DFT results

BLYP gives a neutral Sn vacancy (site 1 of 2) in SnSi6 (Cm) (42-atom cell, Sn-rich) (remark: doubtful: it includes the strain energy of another functional's geometry) a formation enthalpy of 0.64 eV.
DFT-HSE06 gives Pd2AuSn4(10-11) (R-3m) (d_slab = 11.2 Å) a calculated energy gap of 0.00 eV.
WC gives the point defect V(Cu)^0 in Ba3RuCu2O9 (P-3m1) (30-site supercell, all Δμ = 0 relative to the elemental phases) (remark: doubtful: it includes the strain energy of another functional's geometry) a formation enthalpy of 2.98 eV.
DFT (LDA) gives RbClF(110) (I4/mmm) (d_slab = 8.4 Å) (remark: doubtful: it includes the strain energy of another functional's geometry) a surface energy γ of 0.19 J/m².
DFT-HSE06 gives Ca2C2At(010) (C2/c) (d_slab = 4.2 Å) (remark: doubtful) a work function φ of 2.51 eV.
DFT-HSE06 predicts that MoAl (Fd-3m) (remark: doubtful: the average over energy may be far from the value at the Fermi level itself, and can even change the other way) has a mean density of states in a window of roughly ±0.4 eV centred on E_F of 0.252 states/eV per atom.
DFT (LDA) predicts that the point defect Fe(Cu) (site 2 of 2) in enargite-type Cu3PSe4 (site fraction 1/12) has a total spin moment m_s of the cell of 3.074 Bohr magnetons and a max. atomic spin moment m_s of 2.939 Bohr magnetons.
DFT-HSE06 predicts that a (010)-cut slab of CsRbTlBi (≈9-Å-thick layer with the outermost Rb substituted by Na, indices in the ordered crystal's lattice basis) has a calculated lowest direct band-gap energy E_dir of 0.689 eV.